{"formula": "ScAlO3 perovskite (100) surface", "case": "film 10.4 angstroms in thickness", "xc": "HISS", "EA [eV]": 2.45}
{"formula": "ZrTi2PdO", "sg": "I4/mcm", "case": "neutral Zr-on-Pd antisite, 30-atom cell, from the pure elements", "xc": "LDA", "remark": "doubtful: it includes the strain energy of another functional's geometry", "ΔEf [eV]": 1.93}
{"formula": "Ca6HfSe5S3", "sg": "No. 42", "xc": "HSE06", "reciprocal of the direction-averaged inverse hole effective mass [m₀]": 0.555, "E_mix (ref. Ca6HfS8 and Ca6HfSe8, both Fm-3m) [meV atom⁻¹]": 9.195}
{"formula": "V2Mo2C3", "sg": "No. 12", "xc": "PET-MAD-S 1.6 (machine-learned potential)", "remark": "without LO-TO splitting", "top zone-centre optical mode [cm-1]": 742}
{"formula": "NbMo2CrN2", "sg": "P4mm", "xc": "r2SCAN", "remark": "doubtful", "N(E) within ~0.4 eV of EF [states/eV per atom]": 0.422, "spin polarization ratio near the Fermi energy [%]": 10.74, "max. atomic spin moment ms [μ_B]": 2.704}
{"formula": "Sn3O4", "sg": "No. 14", "case": "tellurium substitutional on tin (Te_Sn) (3-fold site), site fraction 1/12", "xc": "r2SCAN+rVV10", "length of lattice vector a [Å]": 8.103, "b-axis length [Å]": 4.848, "unit cell dimension c [Å]": 5.777, "mean dopant–neighbour distance over the 3 closest atoms [Å]": 2.239, "atomic volume change ΔΩ/Ω0 [%]": -0.073}
{"formula": "MgSnN2", "sg": "I-42d", "xc": "MACE-MPA-0+D3(BJ) (machine-learned potential)", "remark": "without LO-TO splitting", "top zone-centre optical mode [cm-1]": 616}
{"formula": "Ca2PbBr6", "sg": "No. 12", "case": "isolated sheet, 1-layer", "xc": "rVV10", "EA [eV]": 3.64}